According to vdW-DF2, TaMoSi (space group Pnma) has an energy of formation of -0.23 eV per atom.
According to PBEsol+D3, AlGa7P4As4 (space group No. 156) has an energy of formation of -0.35 eV per atom.
At the LDA level, GaAl3TeSeS2 (space group No. 6) shows an energy of formation of -0.62 eV per atom.
At the HSE06 level, Zn2RuY (space group No. 139) (remark: doubtful: it includes the strain energy of another functional's geometry) shows an energy of formation of -0.33 eV per atom.
According to HSE06, Al6Ag6WMoTi2 (space group No. 69) (remark: doubtful: it includes the strain energy of another functional's geometry) has an energy of formation of 0.22 eV per atom.
At the vdW-DF2 level, alpha-V2Zn3O8 (remark: doubtful: it includes the strain energy of another functional's geometry) shows an energy of formation of -2.19 eV per atom.
According to PET-OMat-S (machine-learned potential), Hf2MnIr (space group P4/mmm) has an energy of formation of -0.65 eV per atom.
According to PET-OMAD-S (machine-learned potential), Al4GaN2As3 (space group No. 160) has an energy of formation of -0.36 eV per atom.
At the rMS-RPBEl level, IrMgSrO6 (space group No. 149) (remark: doubtful: it includes the strain energy of another functional's geometry) shows an energy of formation of -1.32 eV per atom.
According to MACE-MPA-0 (machine-learned potential), Al2Ga4Ag2Mg3 (space group No. 164) has an energy of formation of -0.09 eV per atom.
At the HSE06 level, AgYSe2 (space group No. 164) shows an energy of formation of -1.42 eV per atom.
At the MS-PBEl level, Sn2Hg2Ag4Se7S (space group No. 6) (remark: doubtful: it includes the strain energy of another functional's geometry) shows an energy of formation of -0.19 eV per atom.
At the PBEsol level, SnCd3Te4 (space group No. 221) shows an energy of formation of -0.28 eV per atom.
At the HSE06 level, Mg8PdAu2 (space group Immm) (remark: doubtful: it includes the strain energy of another functional's geometry) shows an energy of formation of -0.43 eV per atom.
At the r²SCAN+SOC level, Ca2PdAu (space group P21/m) (remark: doubtful: it includes the strain energy of another functional's geometry) shows an energy of formation of -0.79 eV per atom.
According to PET-OMat-S+D3(BJ) (machine-learned potential), GaBSi4P2 (space group No. 82) has an energy of formation of -0.06 eV per atom.
According to r2SCAN, orthorhombic TlO4Cl (space group No. 62) has an energy of formation of -0.33 eV per atom. Experiment gives TlO4Cl (Pnma) a formation enthalpy of -138 kJ/mol, or -0.238 eV/atom (orthorhombic, 298 K).
At the r2SCAN level, KNa3Ag2SbBi (space group No. 6) shows an energy of formation of -0.40 eV per atom.
At the PBEsol level, Y2NBr3 (space group No. 12) shows an energy of formation of -2.03 eV per atom.
According to HSE06, Au8Sc5Hf (space group No. 65) has an energy of formation of -0.70 eV per atom.
According to rev-vdW-DF2, LaFI2 (space group P63/mmc) has an energy of formation of -2.74 eV per atom.
At the SCAN level, B4AlSb3As2 (space group No. 44) (remark: doubtful: it includes the strain energy of another functional's geometry) shows an energy of formation of 0.28 eV per atom.
According to PBEsol, HfSrPbS4 (space group No. 65) has an energy of formation of -1.35 eV per atom.
At the r²SCAN+D3(BJ)-ATM level, PdMgF6 (space group No. 148) shows an energy of formation of -2.37 eV per atom.
According to r2SCAN, Magnéli phase Ti8O15 has an energy of formation of -3.30 eV per atom. As measured, it has a formation enthalpy of -3.2017 eV/atom (298 K).
At the rVV10 level, NbSn2S6 (space group R-3) shows an energy of formation of -0.67 eV per atom.
At the r²SCAN+D3(BJ)-ATM level, HfTiNbPd (space group P4mm) shows an energy of formation of -0.33 eV per atom.
According to r²SCAN-L, PdNiF2 (space group R-3m) (remark: doubtful: it includes the strain energy of another functional's geometry) has an energy of formation of -1.05 eV per atom.
According to BEEF-vdW, PbInBa2P (space group No. 11) (remark: doubtful: it includes the strain energy of another functional's geometry) has an energy of formation of -0.71 eV per atom.
At the AM05 level, Ga3Al3Sr4 (space group No. 38) (remark: doubtful: it includes the strain energy of another functional's geometry) shows an energy of formation of -0.28 eV per atom.
At the r2SCAN level, PbAgSm (space group No. 186) (remark: doubtful: it includes the strain energy of another functional's geometry) shows an energy of formation of -0.49 eV per atom.
According to PBEsol, LaNiRuGe2 (space group I-4m2) has an energy of formation of -0.66 eV per atom.